Simulation summary

Within r2SCAN+rVV10, a film of HgCdTe2(001) [zincblende (100)] on Ca4Bi2O(001) is found to have a work of separation of 0.650 J/m2, a shortest interfacial contact distance of 3.03 angstrom and an interface dipole of 0.916 eV.
Within r2SCAN+rVV10, a PtSSe/WTe2 van der Waals heterostructure is found to have a binding energy E_b of 15.9 meV/Å², a vertical distance between the layers of 3.70 angstrom and an interface dipole of 0.119 eV.